Simulation summary

mBEEF run on GeSi5C2 (P3m1), (11-20) surface, 5.0 Å film finished: vacuum work function = 5.44 eV
HSE run on cubic MgYCu2 intermetallic (Fm-3m), (110)-oriented surface, slab thickness = 7.0 Å finished: vacuum work function = 3.04 eV
HSE run on rhombohedral FePt2Au intermetallic (R-3m), (11-20)-oriented surface, slab thickness = 5.5 Å finished: vacuum work function = 4.88 eV
BEEF-vdW run on Pd5SnSe2 (palladium tin selenide), Pd-site Ni (10-fold site) in a sheet, 1/20 substitution finished: vacuum work function = 5.10 eV